With GGA-PBEsol, we obtain for O12 Si3 Ti1 Zr2 (P2, No. 3) an enthalpy of mixing ΔH_mix from the P2 end members TiSiO4 and ZrSiO4 of -11.78 meV/atom.